DFT results

When tetragonal trizinc diphosphide (uniaxially strained by +2.4% along [001], zero transverse strain) is calculated with LDA, the calculated smallest direct gap is 0.173 eV. In experiments on unstrained Zn3P2 (P42/nmc), the band gap is 1.5 eV (300 K, direct).
We ran HSE06+D3 on Mo3S4Se2 (Cm) (under biaxial strain of +3% in the (001) plane, other dimensions fixed) and found that its calculated band gap is 1.3 eV.